Calculated properties

Within PBEsol, Ti at the Y position in In2YKCl6 (space group R3) (1 of 4 replaced) is found to have a unit-cell parameter a of 7.590 Å, a cell length c of 18.74 Å, an avg. dopant–NN distance (6 neighbors) of 2.418 Å and a ΔV/V (per-atom volumes) of -2.817 %.
A (0001)-oriented surface of CrBa3N3 (space group P6_3/m) (10.8 Å thick film) was studied in r2SCAN, where its ionization potential equals 2.1 eV.
V2WFe4Ga (space group Pmmm) was studied in PBEsol+DMFT, where its maximum long-time d-shell magnetic moment in the paramagnetic phase equals 1.441 μ_B and its largest instantaneous d-shell magnetic moment equals 2.101 μ_B.
Cu at the Si position in ditantalum silicide (space group I4/mcm) (1 of 8 replaced) was studied in BLYP (remark: doubtful: it includes the strain energy of another functional's geometry), where its substitution energy E_sub equals 0.7 eV.
A (001)-oriented surface of Co2CuAs2O8 (space group P-1) (18.7 Å thick film) was studied in HISS (remark: doubtful: it includes the strain energy of another functional's geometry), where its surface energy equals 0.4 J/m2.
Within PBEsol, Al5NiFe4 (space group P4/mmm) is found to have a magnetic moment per atom of 0.2 μB per atom.
Sb substituting for Sn in antiperovskite Co3SnC (space group Pm-3m) (1 in 7) was studied in PBEsol (remark: doubtful: the average over energy may be far from the value at the Fermi level itself, and can even change the other way), where its density of states within about 0.4 eV of the Fermi energy equals 0.850 states/eV per atom.
A (100)-oriented surface of InAg2Au3 (space group Pmmn) (9.6 Å thick film) was studied in r2SCAN, where its calculated band gap E_g equals 0.0 eV.
Within r2SCAN, GaZn2Pt3Zr3 (space group Amm2) (remark: doubtful: the cell and its end members may not have kept one structure) is found to have a mixing enthalpy with respect to P-62m ZrPtGa and P-62m ZrPtZn of -3.691 meV per atom.
Within DD-r²SCANH, Ag at the Pb position (site 2 of 3) in TiPb3O5 (space group P2_1) (with 16.7% silver) (remark: doubtful) is found to have a calculated widest DOS gap near the Fermi level E_F of 1.293 eV, a net μ_spin per cell of 0.500 μ_B and a largest local spin magnetic moment μ_spin of 0.242 μ_B.
A (100)-oriented surface of Ru2V5 (space group C2/m) (13.9 Å thick film) was studied in optB88-vdW, where its density of states within about 0.2 eV of the Fermi energy equals 0.939 states/eV per atom.
La4N2O3 (space group C2/m) was studied in r2SCAN, where its mean atomic volume equals 19 Å^3/atom.